formula & space group & method & remark & result \\
\hline
InGa₄AlNP₅ & Cm & HSE06 & - & theoretical E_g 0.9 eV \\
BaAu₂SnTe₄ & I222 & PBEsol & without LO-TO splitting & highest Γ-point phonon frequency 178 cm^-1 \\